Computed values

Formula & Space group & Theory & Result \\
\hline
LaHg$_{2}$ & P6/mmm & DFT-LDA & density of states within about 0.2 eV of the Fermi energy 0.658 states/eV per atom; Fermi-surface average of v$_{F}$ 5.838 10⁵ m/s \\
TaNbAl$_{6}$ & C2/m & r2SCAN meta-GGA & density of states within about 0.2 eV of the Fermi energy 0.121 states/eV per atom \\